First-principles data

HfMoO5 [Pm], -0.75% biaxial strain in the (001) plane by PET-OMat-S+D3(BJ) (machine-learned potential) -> energy relative to the unstrained cell 1.221 meV/atom, mean in-plane stress, positive in tension -1.925 GPa
Ta3NbO10 [Pmm2], +4.5% uniaxial strain along [001], other dimensions held by PET-OMat-S (machine-learned potential) -> energy relative to the unstrained cell 19.74 meV/atom, uniaxial stress, positive in tension 8.096 GPa
Ba2CaIrO6 [Fm-3m], +1.6% uniaxial strain along [001] by PET-OMat-S (machine-learned potential) (remark: not the ground state) -> energy relative to the unstrained cell 2.146 meV/atom, uniaxial stress, positive in tension 2.760 GPa
AlCoCu2 [Immm], -0.75% biaxial strain in the (001) plane by EAM (force field) -> energy relative to the unstrained cell 0.959 meV/atom, mean in-plane stress, positive in tension -1.617 GPa
Al2Ga3In3N8 [Cm], +1.5% biaxial strain in the (100) plane by GFN1-xTB (tight binding) -> energy relative to the unstrained cell 3.270 meV/atom, mean in-plane stress, positive in tension 2.378 GPa
ordered GeS0.5Se0.5 [Pmn2_1], +2.4% biaxial strain in the (010) plane, other dimensions held by DFT (LDA) -> energy relative to the unstrained cell 7.757 meV/atom, mean in-plane stress, positive in tension 2.660 GPa
AlCuNi [P3m1], +2.4% biaxial strain in the (10-10) plane by PET-OMAD-S (machine-learned potential) -> energy relative to the unstrained cell 10.05 meV/atom, mean in-plane stress, positive in tension 5.354 GPa
2H-elemental silver, -1% biaxial strain in the (0001) plane by DFT (LDA) (remark: doubtful) -> energy relative to the unstrained cell 2.586 meV/atom
Ge2Si [C2/m], +1% biaxial strain in the (001) plane, other dimensions held by DFT (PBEsol) -> energy relative to the unstrained cell 2.488 meV/atom, mean in-plane stress, positive in tension 1.809 GPa
Cd2MgS2Se2Zn [Fmm2], -1.6% uniaxial strain along [010] by DFT (PBE) -> energy relative to the unstrained cell 1.187 meV/atom, uniaxial stress, positive in tension -0.857 GPa
rock-salt rubidium chloride, -1.5% biaxial strain in the (001) plane by PET-MAD-S 1.6 (machine-learned potential) -> energy relative to the unstrained cell 2.325 meV/atom, mean in-plane stress, positive in tension -0.727 GPa
Sn3Si [P-4m2], +1.6% uniaxial strain along [110], other dimensions held by PET-OMAD-S (machine-learned potential) -> energy relative to the unstrained cell 1.605 meV/atom, uniaxial stress, positive in tension 1.040 GPa
ordered Sn0.125Ge0.75Si0.125 [R3m], +2% biaxial strain in the (11-20) plane by PET-OMAD-S (machine-learned potential) -> energy relative to the unstrained cell 7.464 meV/atom, mean in-plane stress, positive in tension 2.450 GPa
KCoF3 [P4/mmm], +0.8% uniaxial strain along [110] by MACE-MPA-0 (machine-learned potential) -> energy relative to the unstrained cell 0.197 meV/atom, uniaxial stress, positive in tension 0.557 GPa
Cr2FeKO8 [C2/m], +2% biaxial strain in the (001) plane by SevenNet-l3i5 (machine-learned potential) -> energy relative to the unstrained cell 3.034 meV/atom, mean in-plane stress, positive in tension 1.494 GPa
Al2PAs [R-3m], +1% biaxial strain in the (0001) plane by GFN1-xTB (tight binding) -> energy relative to the unstrained cell 1.426 meV/atom, mean in-plane stress, positive in tension 1.306 GPa
lead titanium oxide [P4mm], +2.4% biaxial strain in the (001) plane by DFT (r2SCAN) -> energy relative to the unstrained cell 6.058 meV/atom, mean in-plane stress, positive in tension 3.737 GPa
ordered Ge1.5Si1.5N4 [Imm2], +2.25% uniaxial strain along [100] by DFT (PBE) -> energy relative to the unstrained cell 6.879 meV/atom, uniaxial stress, positive in tension 10.25 GPa
Bi2FeO6Sc [R3], +2.4% biaxial strain in the (0001) plane, other dimensions held by PET-OMat-S (machine-learned potential) -> energy relative to the unstrained cell 13.49 meV/atom, mean in-plane stress, positive in tension 6.147 GPa
O3-NaO2Sc [R-3m], +4.5% biaxial strain in the (0001) plane, other dimensions held by rev-vdW-DF2 -> energy relative to the unstrained cell 45.39 meV/atom, mean in-plane stress, positive in tension 12.60 GPa
Ba2O6SnTi [Amm2], +2.4% uniaxial strain along [100], other dimensions held by PET-OMat-S (machine-learned potential) -> energy relative to the unstrained cell 5.877 meV/atom, uniaxial stress, positive in tension 5.296 GPa
Cd2Pb8S5Te5 [Cm], -2% uniaxial strain along [100] by DFT (PBE) -> energy relative to the unstrained cell 2.233 meV/atom, uniaxial stress, positive in tension -1.126 GPa
ordered CoGe0.25Si0.75 [R3], -0.75% biaxial strain in the (0001) plane by DFT (PBEsol) -> energy relative to the unstrained cell 1.603 meV/atom, mean in-plane stress, positive in tension -3.154 GPa
S2Te2VW [P3m1], +1.5% biaxial strain in the (0001) plane by DFT (PBE) (remark: doubtful: it includes the strain energy of another functional's geometry) -> energy relative to the unstrained cell -10.26 meV/atom